Computed values

NdTaO4 (neodymium orthotantalate) (P2_1/c, monoclinic) was studied in r2SCAN, where its elastic constant (C11) equals 204 GPa, its elastic constant (C12) equals 91.6 GPa, its elastic constant (C13) equals 88.5 GPa, its elastic constant (C22) equals 298 GPa, its elastic constant (C23) equals 131 GPa and its elastic constant (C33) equals 293 GPa.

Ag2AlInSr (Imm2, orthorhombic) was studied in r2SCAN, where its formation energy equals -0.29 eV per atom.

Within r2SCAN, CuDyPb (P6_3mc, hexagonal) is found to have a formation energy of -0.52 eV per atom.

Within r2SCAN, 1T-lithium vanadium disulfide is found to have a states at the Fermi level per eV per atom of its element (V 3d) of 0.33 and a states at the Fermi level per eV per atom of its element (S 3p) of 0.052.